[r2SCAN+rVV10] Pca2_1 ZrO2 (101) slab in vacuum (8 cation layers), polar axis c, with 2 × (O replaced by 2 F) on each face per 37 Å² cell (remark: not checked against measurements; it may have no barrier to the lower form; only metastable): polar displacement ratio u_mid/u_bulk (mid-film component along u_bulk) = 60 %, absolute in-plane polar displacement of the cations with respect to the anions at mid-film = 0.162 Å, polar shift of the cation sublattice against the anion sublattice at the slab center, toward the positive face = 0.085 Å
[r2SCAN+rVV10] Pca2_1 Hf0.5Zr0.5O2 (111) slab in vacuum (5 cation layers), polar axis c, Hf and Zr in alternate planes, with 4 × (O replaced by NH) on each face per 45 Å² cell (remark: not checked against measurements): polar displacement ratio u_mid/u_bulk (mid-film component along u_bulk) = 76 %, absolute in-plane polar displacement of the cations with respect to the anions at mid-film = 0.222 Å, polar shift of the cation sublattice against the anion sublattice at the slab center, toward the positive face = 0.062 Å